DFT results

r2SCAN run on amorphous InGaZnO4 of low density (5.24 g/cm³), O atom (bonded to 2 In and 1 Ga; 2.70 Å from the defect) at an O vacancy holding two H (charge 0; as two H on metals; the missing O was bonded to 2 Ga and 1 Zn; nearest metals Ga at 1.9 Å, Zn at 2.1 Å, Ga at 2.2 Å, In at 3.4 Å and Ga at 3.7 Å) (remark: such values missed their lab check; a learned potential made the glass) finished: ¹⁷O NMR quadrupolar coupling parameter C_Q = 5.69 MHz, EFG asymmetry parameter η = 0.48